## Nb2CoPd3 (space group C2)
RPA@PBEsol results
remark: doubtful: it includes the strain energy of another functional's geometry
energy relative to the composition-weighted average of NbPd₂ and NbCo₂ in their Immm forms: 27.88 meV per atom